Calculated properties

formula	symmetry	system	functional	remark	result
hafnium chromium molybdenum nitride Hf₂CrMoN₄	P4mm	-	DFT-PBE	not the ground state	density of states within about 0.2 eV of the Fermi level 0.469 states/eV per atom; spin polarisation near the Fermi level 4.99 %; largest spin moment on one atom 2.710 μB
palladium platinum germanide PdPtGe	Amm2	under +3.6% shear between [010] and [001]	DFT-PBE	-	density of states within about 0.2 eV of the Fermi level 0.233 states/eV per atom